Computed values

We ran hybrid DFT (HSE06) on a substitutional zinc impurity at the indium site in bixbyite diindium trioxide (space group Ia-3, No. 206) (spin-1 defect with charge +1, at the indium site surrounded by 6 oxygen atoms at an average of 2.19 Å, symmetry close to C2) (remark: a lower, rearranged state exists) and found that its total spin population on the In atoms is -0.05 electrons, its total spin population on the O atoms is 2.05 electrons and its total spin population on the Zn atoms is 0.01 electrons.